{"formula": "GaAl5IrCa", "sg": "P4mm, #99", "xc": "SCAN+rVV10", "remark": "doubtful: it includes the strain energy of another functional's geometry", "mixing energy relative to CaIrGa6 and CaIrAl6 in the P4/mmm structure [meV per atom]": -82.73}